Computed values

[r²SCAN] V₃GaC₂ (P6₃/mmc, hexagonal), Bᵢ defect: ΔM_tot of the cell on adding one B atom = 0.00 μ_B
[evGW0] In2GeSe (I-42d): calculated band-gap energy = 0.44 eV
[GW (G0W0@HSE06)] Ge₃TeSe₂ (C2/m, monoclinic), start: HSE06: calculated band-gap energy = 0.32 eV
[r²SCAN] NiPtGe2 (P21/m) (remark: +1.53 eV on another face): r2SCAN adsorption energy of H relative to that of CO = 0.60 eV
[HSE] Ca₁₆N₈TeF₇ (P1̄, triclinic) (remark: the magnetic order is undecided): net magnetic moment μ = 0.03 μB per atom
[r²SCAN] CuZn₃ (P6₃/mmc, hexagonal): calculated band-gap energy = 0.00 eV
[evGW0] InIBr (C2, monoclinic): calculated band-gap energy = 3.89 eV
[r²SCAN] ThFe4Co (P-6m2): maximum on-site magnetic moment = 2.73 μ_B, volume magnetization μ_0M = 1.39 T, magnitude of the spin polarization at the Fermi level = 56 %, energy gain of the FM state over the most stable alternative spin configuration = 90 meV per magnetic atom